Simulation summary

When C₇H₅Br₂NO₂ (space group No. 2) is calculated with HSE06+D3(BJ), the computed direct band gap is 3.843 eV and the reciprocal of the direction-averaged inverse hole effective mass is 2.930 mₑ.
When CdPb₄S₄Se (space group No. 160) (lattice parameters set to MgPb₄S₄Se values) is calculated with TPSS, the reciprocal of the direction-averaged inverse hole effective mass is 0.244 mₑ.